Calculated properties

r2SCAN+rVV10 predicts that a surface Ru atom (bonded to 9 Ru, and to Br of the adsorbate; 1.2 Å below the adsorbate-free surface's top heavy atom; one of 2 alike) beside intact adsorbed HfBr4 on (2×2)-O/Ru(0001) (0.25 ML, hcp hollow) (0.99 nm⁻² coverage) (remark: partly dissociated, with a bond stretched by over 18%; a bond of the surface opens) has a shortest Ru-Ru bond distance of 2.56 Å, a maximum bond distance r_max(Ru–Ru) of 2.74 Å and a ruthenium–bromine bond distance to the adsorbate of 2.68 Å.